| Formula | Space group | System | Theory | Remark | Result |
|---|---|---|---|---|---|
| CaLa₂RuO₆ | No. 14 | neutral La interstitial, 40-atom cell, chemical potentials of the pure elements | PBEsol | - | E_form 2.16 eV |
| Cd₂Hg₃Zn₂Te₇ | No. 8 | Bi replacing Te (site 3 of 7), 1-in-21 replacement | r2SCAN | - | energy of substitution 1.65 eV |
| anti-bixbyite Mg₃N₂ | - | Pt replacing Mg, 1-in-24 replacement | r2SCAN | - | energy of substitution 3.92 eV |
| MgPtAl₅ | No. 123 | neutral antisite Al on the Mg sublattice, cell size N_atoms = 28 | r2SCAN | - | density of states within about 0.4 eV of the Fermi energy 0.318 states/eV per atom |
| Hf2AgCu | P4mm | - | MACE-MPA-0 (machine-learned potential) | - | polycrystalline shear modulus in the Voigt-Reuss-Hill approximation 55.85 GPa; E_Hill 146.2 GPa; C11 189.8 GPa; C12 104.6 GPa; C13 102.7 GPa; C33 153.2 GPa |
| WTi₂VO₈ | No. 65 | neutral antisite W on the Ti sublattice, 24-atom cell, chemical potentials of the pure elements | mBEEF | not the ground state; doubtful: it includes the strain energy of another functional's geometry | E_form 4.60 eV |
| damiaoite (PtIn₂) | - | Au replacing In, 1-in-16 replacement | TM | - | density of states within about 0.4 eV of the Fermi energy 0.390 states/eV per atom |
| B₂NP | No. 115 | - | LDA | doubtful: it includes the strain energy of another functional's geometry | formation energy from the elements -0.55 eV/atom |
| Li₂TiO₃ | No. 15 | neutral missing Li atom (site 2 of 2), cell size N_atoms = 36 | LAK | - | net spin magnetisation per cell 0.926 μ_B; maximum atom-resolved spin moment 0.077 μ_B |
| LaPd₂SbP | No. 67 | Ag replacing Pd (5-fold site), 1-in-12 replacement | r2SCAN | - | lattice parameter along the a axis 6.430 Å; lattice constant b 6.433 Å; unit cell dimension c 10.03 Å; mean dopant-site bond length (CN = 5) 2.605 Å; ΔV/V (per-atom volumes) 0.954 % |
| NaLi2Lu3Rh3Sb3 | Imm2 | - | SevenNet-0 (machine-learned potential) | - | cell volume per atom 18.4 Å³ per atom |
| Ba₂SrMgSi₂ | No. 26 | - | LAK | doubtful: it includes the strain energy of another functional's geometry | ΔH_mix relative to BaSrSi (Pnma) and BaMgSi (Pnma) 31.87 meV atom⁻¹ |
| FrK₂NbO₄ | No. 121 | - | PET-MAD-S 1.6 (machine-learned potential) | - | cell volume per atom 22.2 Å³ per atom |
| Nb₂Ru | - | slab cut parallel to the (001) plane, thickness ~10 Å, Al replacing the outermost Nb atoms | r2SCAN | - | work function Φ 3.14 eV |
| Ir₂NiO₆ | No. 136 | (101) surface plane, 8.0 Å thick film | BEEF-vdW | - | total magnetic moment per atom 0.08 μB/atom |
| La₄Zn₃Si₅ | No. 187 | Ga replacing Zn (site 1 of 2), 1-in-9 replacement | r2SCAN+SOC | doubtful: it includes the strain energy of another functional's geometry | energy of substitution -0.46 eV |
| CuAlGe | No. 216 | - | PET-MAD-S 1.6 (machine-learned potential) | - | bulk modulus 98 GPa |
| Y₂AuSi₂ | - | slab cut parallel to the (100) plane, ~10 Å thick, indexed on the ordered crystal's axes | r2SCAN | - | calculated band gap Eg 0.00 eV |
| In₅Al₂PAs₆ | No. 44 | neutral As interstitial, cell size N_atoms = 28 | r2SCAN | - | maximum host-atom displacement 1.223 Å |
| Zr₂TiVN₄ | No. 160 | - | PET-OMAD-S (machine-learned potential) | without LO-TO splitting | highest-frequency Γ mode without LO–TO splitting 598 cm-1 |
| Ba₈LaYO₁₀ | No. 75 | - | SevenNet-0 (machine-learned potential) | - | cell volume per atom 21.1 Å³ per atom |
| Ru₃CoNiAl₅ | No. 99 | (110) surface plane, 4.2 Å thick film | BEEF-vdW | - | total magnetic moment per atom 0.16 μB/atom |
| In₇GaSe₈ | No. 8 | - | HSE06+D3(BJ) | doubtful: it includes the strain energy of another functional's geometry | formation energy from the elements -0.59 eV/atom |
| L12 Fe₃Ge | - | - | PBEsol+DMFT | - | largest screened d-shell local moment in the paramagnetic phase 1.747 μ_B; max. d-shell μ_inst 2.306 μ_B |